{"compound": "heavily O-doped InN (P6₃mc) at a doping level of 4.5×10²⁰ cm⁻³ (1.39% of N replaced)", "system": "neutral dopants arranged periodically, fixed undoped r2SCAN cell, without spin-orbit interaction", "method": "TASK on r²SCAN geometries", "remark": "the same calculation in HSE06 missed its lab check", "calculated doped-minus-undoped band gap difference using the host-like band edges [eV]": -0.037}
{"compound": "Si-substituted GaAlAs₂ (P-4m2, 6.25% of Al atoms replaced, dopant density 6.8×10²⁰ cm⁻³)", "system": "ordered alloy supercell, periodic charge-neutral doping, pristine r2SCAN lattice constants, SOC not included", "method": "r2SCAN meta-GGA", "remark": "the same calculation in HSE06 missed its lab check", "calculated doped-minus-undoped band gap difference using the host-like band edges [eV]": -0.016}
{"compound": "3C-SiC (F-43m) containing 1.8×10²¹ cm⁻³ of substitutional In_C (3.7% of the C sublattice)", "system": "neutral dopants arranged periodically, fixed undoped r2SCAN cell, without spin-orbit interaction", "method": "HSE06 on r²SCAN geometries", "remark": "this method missed its lab check; dopant states pin the Fermi level, so the carrier count is an estimate", "calculated doped-minus-undoped band gap difference using the host-like band edges [eV]": 0.246}
{"compound": "anatase TiO₂ (I41/amd) with Si/(Si+Ti) = 3.12% (9.1×10²⁰ cm⁻³)", "system": "neutral dopants arranged periodically, fixed undoped r2SCAN cell, without spin-orbit interaction", "method": "TASK on r²SCAN geometries", "remark": "the same calculation in HSE06 missed its lab check; other states lie between the host-like edges", "calculated doped-minus-undoped band gap difference using the host-like band edges [eV]": 0.020}
{"compound": "GaAs (space group F-43m) doped with Hg to 1.4×10²¹ cm⁻³ (6.25% substitution of Ga)", "system": "neutral dopants arranged periodically, fixed undoped r2SCAN cell, without spin-orbit interaction", "method": "TASK on r²SCAN geometries", "remark": "the same calculation in HSE06 missed its lab check", "calculated doped-minus-undoped band gap difference using the host-like band edges [eV]": -0.160}
{"compound": "V-doped 2H-MoS₂ (P63/mmc) with 3.12% of Mo sites substituted (5.8×10²⁰ cm⁻³)", "system": "layered bulk, neutral dopants in a periodic supercell, undoped r2SCAN+rVV10 lattice parameters, without SOC", "method": "LAK on r²SCAN+rVV10 geometries", "remark": "the same calculation in HSE06 missed its lab check", "calculated doped-minus-undoped band gap difference using the host-like band edges [eV]": -0.043}
{"compound": "AlAs (F-43m) at a substitutional Te doping level of 3.4×10²⁰ cm⁻³ (As-site dopant fraction x = 1.56%)", "system": "neutral dopants arranged periodically, fixed undoped r2SCAN cell, without spin-orbit interaction", "method": "TASK on r²SCAN geometries", "remark": "the same calculation in HSE06 missed its lab check", "calculated doped-minus-undoped band gap difference using the host-like band edges [eV]": -0.031}
{"compound": "rutile GeO2 (P42/mnm) with Ce on 4.17% of the Ge sites (1.5×10²¹ cm⁻³)", "system": "periodic array of neutral dopants, at the undoped r2SCAN lattice, site symmetry mmm, no spin-orbit coupling", "method": "TASK on r²SCAN geometries", "remark": "the same calculation in HSE06 missed its lab check; another form is close in energy, and other methods may prefer it; other states lie between the host-like edges", "calculated doped-minus-undoped band gap difference using the host-like band edges [eV]": 0.258}
{"compound": "tungsten-doped Zn₂SnO₄ (P₄₁₂₂) with W substituting on 6.25% of Sn sites (7.7×10²⁰ cm⁻³)", "system": "neutral dopants arranged periodically, fixed undoped r2SCAN cell, without spin-orbit interaction", "method": "LAK on r²SCAN geometries", "remark": "the same calculation in HSE06 missed its lab check; dopant states pin the Fermi level, so the carrier count is an estimate", "calculated doped-minus-undoped band gap difference using the host-like band edges [eV]": 0.067}
{"compound": "InSb (F-43m) with Bi on 3.12% of the Sb sites (4.5×10²⁰ cm⁻³)", "system": "periodic array of neutral dopants, at the undoped r2SCAN+rVV10 lattice, no spin-orbit coupling", "method": "LAK on r²SCAN geometries", "remark": "the same calculation in HSE06 missed its lab check", "calculated doped-minus-undoped band gap difference using the host-like band edges [eV]": -0.049}
{"compound": "In2O3 (Ia-3) with Se on 4.17% of the O sites (1.9×10²¹ cm⁻³)", "system": "periodic array of neutral dopants, at the undoped r2SCAN lattice, no spin-orbit coupling", "method": "HSE06 on r²SCAN geometries", "remark": "this method missed its lab check; other states lie between the host-like edges", "calculated doped-minus-undoped band gap difference using the host-like band edges [eV]": 0.218}
{"compound": "AlP (F-43m) with Si on 1.56% of the Al sites (3.8×10²⁰ cm⁻³)", "system": "periodic array of neutral dopants, at the undoped r2SCAN lattice, no spin-orbit coupling", "method": "HSE06 on r²SCAN geometries", "remark": "this method missed its lab check", "calculated doped-minus-undoped band gap difference using the host-like band edges [eV]": -0.040}